{"formula": "Tl3Ag2SbTe4", "sg": "C2/m", "xc": "r²SCAN, of the electrons alone, at long wavelengths", "birefringence": 0.658, "refractive index": 4.304}
{"formula": "K2S2", "sg": "P-62m", "xc": "r²SCAN, of the electrons alone, at long wavelengths", "birefringence": 0.226, "refractive index": 1.734}
{"formula": "PdP4S5", "sg": "Cm", "xc": "r²SCAN, of the electrons alone, at long wavelengths", "birefringence": 0.307, "refractive index": 2.634}
{"formula": "NaAgAs2Te4", "sg": "R-3m", "xc": "r²SCAN, of the electrons alone, at long wavelengths", "birefringence": 2.122, "refractive index": 5.060}
{"formula": "YTeBr", "sg": "Pmmn", "xc": "r²SCAN, of the electrons alone", "birefringence": 0.569, "refractive index": 2.319}
{"formula": "RbNa2Nb3O9", "sg": "Pmc21", "xc": "r²SCAN, of the electrons alone, at long wavelengths", "birefringence": 0.162, "refractive index": 2.202}
{"formula": "NaNbO2", "sg": "P63/mmc", "xc": "HSE06, of the electrons alone, at long wavelengths", "birefringence": 1.339, "refractive index": 2.755}
{"formula": "NaCa(BF4)3", "sg": "P312", "xc": "r²SCAN, of the electrons alone, at long wavelengths", "birefringence": 0.020, "refractive index": 1.252}
{"formula": "KNa4I4Cl", "sg": "I4/m", "xc": "r²SCAN, of the electrons alone, at long wavelengths", "birefringence": 0.006, "refractive index": 1.730}
{"formula": "La2SnSe4", "sg": "I212121", "xc": "r²SCAN, of the electrons alone, at long wavelengths", "birefringence": 0.157, "refractive index": 3.205}
{"formula": "TlScTe2", "sg": "R-3m", "xc": "r²SCAN, of the electrons alone", "birefringence": 0.111, "refractive index": 3.314}
{"formula": "rhombohedral CsGeBr3", "sg": "R3m", "xc": "r²SCAN, of the electrons alone, at long wavelengths", "birefringence": 0.026, "refractive index": 2.252}
{"formula": "Ba2H3I", "sg": "P-3m1", "xc": "r²SCAN, of the electrons alone, at long wavelengths", "birefringence": 0.048, "refractive index": 2.055}
{"formula": "Bi2ThB2O8", "sg": "R-3m", "xc": "r²SCAN, of the electrons alone, at long wavelengths", "birefringence": 0.070, "refractive index": 2.380}
{"formula": "SnSO4", "sg": "P21/m", "xc": "r²SCAN, of the electrons alone, at long wavelengths", "birefringence": 0.078, "refractive index": 1.828}
{"formula": "K3Ti2O4F3", "sg": "Fmm2", "xc": "r²SCAN, of the electrons alone, at long wavelengths", "birefringence": 0.439, "refractive index": 1.878}